DFT results

| formula | symmetry | system | functional | remark | d(Si–C) of the most stretched bond at shear strain γ = 36.8% [Å] |
|---|---|---|---|---|---|
| cubic SiC | F-43m | in shear on (001) along [100], other stresses relaxed | r²SCAN | past the peak, where the crystal may have given way | 1.983 |